We ran r²SCAN, of the electrons alone on Al2TeO6 (P-31m) and found that its refractive index is 1.933 and its birefringence δ is 0.008.
When MgPd5As (No. 123) is calculated with r2SCAN meta-GGA, the average volume per atom is 16 Å3/atom.
We ran r²SCAN, for its lowest face on LiTh3AsO5 (No. 129) and found that its surface energy γ is 0.99 J/m2 and its E_vac − E_VBM for this surface is 2.09 eV.
When K2GeP2 (Ibam) is calculated with r²SCAN+rVV10, the net magnetization is 0.0 μB/atom.